Crystal & Symmetry & Functional & Result \\
\hline
Ca2Au3Sb & No. 69 & r2SCAN meta-GGA & spectral position of the reflectivity minimum 420 nm; reflectance at the dip 39 % \\
BaNbO2N & P4mm & r2SCAN meta-GGA & modulus of the niobium nuclear quadrupole coupling e²Qq/h 11.5 MHz; highest pure quadrupole resonance frequency of niobium 1.92 MHz; electric field gradient Vzz at O 2.68 ×10²¹ V/m²; EFG asymmetry parameter η at the O site 0.92; modulus of the oxygen nuclear quadrupole coupling e²Qq/h 1.66 MHz; highest pure quadrupole resonance frequency of oxygen 0.444 MHz \\